First-principles data

monoclinic NbTaAsP (No. 8), ε$_{biax}$ = -0.75% in the (010) plane
functional: DFT (PBE)
electronic density of states near the Fermi level (within about 0.2 eV): 0.159 states/eV per atom
energy difference ΔE with respect to the unstrained lattice: 1.639 meV atom⁻¹
average in-plane stress (tensile positive): -1.987 GPa